Calculated properties

## AgZnIn4 (space group P4/mmm, No. 123)
r2SCAN results
Re(ε) at 633 nm: -36
imaginary part of the dielectric function at 633 nm: 20

## Y6C2O2N (space group C2/m)
r2SCAN results
Drude plasma energy ħΩ_p: 2.76 eV
root mean square (RMS) electron velocity on the Fermi surface: 4.80 ×10⁵ m/s
resistivity–mean free path product (ρλ): 32.2 ×10⁻¹⁶ Ω m²
smallest principal plasma frequency: 2.54 eV
plasma frequency along the direction where it is highest: 2.98 eV
resistivity × MFP along the best axis: 27.5 ×10⁻¹⁶ Ω m²

## YRu2Ga3 (space group Cmcm, No. 63)
r2SCAN results
small-sphere absorption in water over the 400–700 nm range: 23 μm²/μm³
small-sphere absorption in water over the 700–1350 nm range: 5.9 μm²/μm³

## TlPbYCl6 (space group P-31c, No. 163)
r2SCAN+rVV10 results
calculated energy gap: 4.4 eV

## SrBi4Cu3O12 (space group Im-3)
r2SCAN+U results
occupation n_6s per Bi atom: 1.4
centroid of the occupied Bi 6s PDOS (EF = 0): -9.15 eV
occupation n_6p per Bi atom: 1.2
centroid of the occupied Bi 6p PDOS (EF = 0): -5.18 eV
occupation n_3d per Cu atom: 9.2
centroid of the occupied Cu 3d PDOS (EF = 0): -4.33 eV

## CaAu2P (space group Cm, No. 8)
r2SCAN results
N(EF) including spin-orbit coupling: 0.41 per eV per atom

## Hf2CuAu (space group P4mm, No. 99)
r2SCAN results
bulk modulus K: 144 GPa

## Cu2ZnSiTe2Se2 (space group Fmm2, No. 42)
r2SCAN results
tellurium 5s band centre (filled states only, valence band top at zero): -11.98 eV
occupation n_5p per Te atom: 4.6
tellurium 5p band centre (filled states only, valence band top at zero): -3.49 eV
occupation n_4p per Se atom: 4.8
selenium 4p band centre (filled states only, valence band top at zero): -4.13 eV

## Co(C2H8N2)(C2O4) (space group P-1, No. 2)
HSE06 results
calculated energy gap: 3.7 eV

## Sc2MnInC (space group P4/mmm)
r2SCAN results
net magnetization: 0.0 μB/atom

## LaHfGe3 (space group P6_3/mmc, No. 194)
r2SCAN results
average La Bader charge: 1.58 e
average Hf Bader charge: 1.29 e
average Ge Bader charge: -0.96 e

## Ca4IrZn3 (space group Pmm2, No. 25)
r2SCAN results
maximum ρλ over the transport axes: 34.6 ×10⁻¹⁶ Ω m²

## ZrTa2Ga4 (space group I4/mmm, No. 139)
r2SCAN results
cell volume per atom: 17 Å^3/atom

## AgAlGe2O6 (space group C2/c, No. 15)
r2SCAN results
46 component of the elastic stiffness tensor in Voigt notation: 6.5 GPa

## AgMnF4 (space group P2_1/c, No. 14)
r2SCAN+U results
occupation n_4d per Ag atom: 9.9
silver 4d band centre (filled states only, valence band top at zero): -1.03 eV
occupation n_3d per Mn atom: 4.8
manganese 3d band centre (filled states only, valence band top at zero): -4.20 eV
occupation n_2p per F atom: 5.7
fluorine 2p band centre (filled states only, valence band top at zero): -4.54 eV

## TiPdCu2 (space group Pmmn, No. 59)
r2SCAN results
small-sphere absorption in water over the 400–700 nm range: 12 μm²/μm³
small-sphere absorption in water over the 700–1350 nm range: 4.1 μm²/μm³

## Ho2FeGa8 (space group P4/mmm, No. 123)
r2SCAN results
remark: 4f levels left out
calculated energy gap: 0.0 eV

## Cu15Au4Ge (space group P4/mmm, No. 123)
r2SCAN results
3d-projected local density of states at the Fermi level per eV per copper atom: 0.11
5d-projected local density of states at the Fermi level per eV per gold atom: 0.088
4s-projected local density of states at the Fermi level per eV per germanium atom: 0.12
4p-projected local density of states at the Fermi level per eV per germanium atom: 0.61

## La2BiInO7 (space group Imma)
r2SCAN results
occupation n_6p per Bi atom: 1.1
bismuth 6p band centre (filled states only, valence band top at zero): -4.30 eV
occupation n_5s per In atom: 0.6
indium 5s band centre (filled states only, valence band top at zero): -4.54 eV
occupation n_5p per In atom: 0.7
indium 5p band centre (filled states only, valence band top at zero): -2.90 eV

## La3AsTe2 (space group Immm, No. 71)
r2SCAN+rVV10 results
absorptive part of the interband relative permittivity at 3 eV: 4.6
absorptive part of the interband relative permittivity at 5 eV: 9.1

## SrRh2As2 (space group P2_1/c, No. 14)
r2SCAN results
average Sr Bader charge: 1.45 e
average Rh Bader charge: -0.38 e
average As Bader charge: -0.35 e

## AgIn3Se5 (space group P1, No. 1)
HSE06 results
calculated energy gap: 1.4 eV

## Co5Ge7 (space group I4mm, No. 107)
r2SCAN results
absorptive part of the interband relative permittivity at 3 eV: 15
absorptive part of the interband relative permittivity at 5 eV: 19

## Sr3Ni4In2 (space group C2/m, No. 12)
r2SCAN results
L* (CIELAB colour): 78
a* (CIELAB colour): 0.00
yellowness (b*): 1
C*ab: 1